Calculated properties

At the r2SCAN ΔSCF on r2SCAN+rVV10 geometries level, an O atom (in C9H21O3Ti; bonded to C and Ti; accepting an H bond from O; one of 3 alike) of the adsorbed product of the step O-H* + Ti(OiPr)4 → O-Ti(OiPr)3* + iPrOH on hydroxylated anatase TiO₂ (001) facet with 4.7 singly coordinated OH groups per nm² (areal coverage of 0.78 per square nanometer) (remark: not checked against measurements; the real surface's full reconstruction is left out; the product may have lower forms) shows a ΔEB O 1s vs. gas-phase Ti(OiPr)4 O bonded to C and Ti of -0.10 eV and an initial-state part of the O 1s shift (relative to O bonded to C and Ti in gaseous Ti(OiPr)4) of 0.93 eV.